Within DFT-r2SCAN, an In atom (with a share of the trapped electrons; neighbours O at 2.08, 2.26, 2.26, 2.35 and 2.49 Å; nearest metal In at 3.02 Å; 2.81 Å from the defect) at interstitial H (charge -1; as a hydroxyl; nearest metals In at 2.6 Å, In at 2.8 Å, In at 2.8 Å, In at 2.8 Å and In at 3.2 Å) in a-In-Zn-O (cation ratio In:Zn = 2:1) (remark: such values missed their lab check, which had only other elements; a learned potential made the glass; it may ionize in a larger cell; metals trap two of the electrons, and in HSE06 such forms are almost never as stable as charge +1; includes a lasting rearrangement of the glass) is found to have an indium-115 quadrupolar coupling C_Q of -300 MHz and an EFG tensor asymmetry of 0.10.